Crystal	Symmetry	System	Functional	Remark	Overall reaction energy per atom removed [eV]
InF3 (bulk)	R-3c	etch reaction InF3(s) + C2H6(g) → InF2(C2H5)(g) + HF(g)	HSE06-D3(BJ)//r2SCAN+rVV10	only r2SCAN+rVV10 has a lab check's verdict	3.66
fluorinated α-Al2O3(0001), with 15.3 F per nm²	-	reaction Al* + 3 F* + 3 SiBr4(g) → Al vacancy + AlBr3(g) + 3 SiFBr3(g) at a top Al atom (originally bonded to 3 O and 3 F), 1.37 nm² cell	r2SCAN+rVV10	this method missed its lab check on which materials etch	3.88